Calculated properties

The ligand transfer F* + Hacac → acac* + HF, which hands acac to a top Ga atom (originally bonded to 3 N and 3 F) on GaN(0001) at θ(F) = 0.75 ML with respect to top-layer Ga (lateral cell area of 1.40 nm²) was studied in r²SCAN+rVV10 (remark: other bonds change too; the polar slab has an unscreened field), where its Bader charge of the reacting Ga atom at the transition state equals 1.76 e, its Bader charge of the reacting F atom at the transition state equals -0.75 e and its Bader charge of the reacting H atom at the transition state equals 0.76 e.
Within r²SCAN+rVV10, the reaction O-GaMe2* + tBuOH → O-GaMe(OtBu)* + CH4 (co-reactant's ligand exchange; following O-H* + GaMe3 → O-GaMe2* + CH4; the grafted Ga is bonded to one O and one OH of the surface) on α-cristobalite SiO2(101) with 4.9 single silanols per nm² (1.63 nm² cell) (remark: charges from the smooth valence density) is found to have a Bader charge on the reacting Ga atom in the transition state of 1.61 e and a Bader charge on the reacting C atom in the transition state of -0.59 e.